First-principles data

| Formula | Space group | System | Method | Remark | Result |
|---|---|---|---|---|---|
| AgScInAl | Pmmm | - | SCAN+rVV10 | - | density of states within about 0.2 eV of the Fermi level 0.479 states/eV per atom; mean Fermi velocity 6.671 10⁵ m/s |
| RuRh4Si5 | Cmmm | - | DFT-r2SCAN | - | density of states within about 0.2 eV of the Fermi level 0.574 states/eV per atom |
| Nb3Ta5 intermetallic | P4/mmm, No. 123 | - | DFT-PBEsol | - | density of states within about 0.2 eV of the Fermi level 1.352 states/eV per atom |
| Rb2NbI6 | Fm-3m | - | DFT-r2SCAN | - | density of states within about 0.2 eV of the Fermi level 1.068 states/eV per atom; shear modulus (Hill average) 5.70 GPa; Young's modulus (Hill average) 14.74 GPa; elastic constant C11 16.54 GPa; elastic constant C12 9.62 GPa; elastic constant C44 7.95 GPa |
| NbFe2Ni5 intermetallic | I4/mmm, No. 139 | - | DFT-PBEsol | - | density of states within about 0.2 eV of the Fermi level 0.843 states/eV per atom; spin polarisation near the Fermi level -66.56 %; shear modulus (Hill average) 93.15 GPa; Young's modulus (Hill average) 244.4 GPa; elastic constant C11 366.9 GPa; elastic constant C12 95.69 GPa |
| yttrium zirconium carbide (Y2ZrC3) | P-3m1, No. 164 | constrained to the Y2ZrN3 lattice | mBEEF | - | density of states within about 0.2 eV of the Fermi level 0.548 states/eV per atom |
| Ru4Ni5 intermetallic | I4/m, No. 87 | - | DFT-PBEsol | - | density of states within about 0.2 eV of the Fermi level 1.595 states/eV per atom; spin polarisation near the Fermi level -19.88 %; largest spin moment on one atom 0.468 μB |
| PdPt2SbTe | P21/m, No. 11 | constrained to the PdPt2AsTe lattice | DFT-r2SCAN | doubtful: the cells may differ in a second way, such as a distortion that only some of them made, so their differences needn't come from the stated change | density of states within about 0.2 eV of the Fermi level 0.366 states/eV per atom |